| Crystal | Space group | Functional | E_form [eV/atom] |
|---|---|---|---|
| Y₅SbAs₄ | Immm | HSE06 | -1.71 |
| PtAuIn₂ | P3̄m1 | HSE06 | -0.47 |